| Crystal | Space group | Method | Result |
|---|---|---|---|
| ordered inverse spinel dimagnesium titanate | - | DD-PBE0 | calculated largest spacing between adjacent energy levels near the Fermi level 6.231 eV; calculated highest occupied to lowest unoccupied eigenvalue gap 6.231 eV |
| CoNiCuAl<sub>2</sub> | #156 | r2SCAN meta-GGA | density of states within about 0.4 eV of the Fermi energy 0.571 states/eV per atom |